DFT results

Cd₁₂Hg₅GeSe₆S₁₂ (2-11) [P1, no. 1]
functional: r²SCAN+rVV10
surface energy: 0.41 J/m²

Ni₂Ta₃Hf (001) [Fmm2, no. 42], treated as non-magnetic
functional: r2SCAN
surface energy: 2.69 J/m²

BiSr₂BaBr₃ (001) [P4/mmm, no. 123]
functional: r2SCAN
surface energy: 0.20 J/m²

GaIn₃N₄ (11-20) [P6₃mc, no. 186]
functional: r²SCAN+rVV10
surface energy: 1.79 J/m²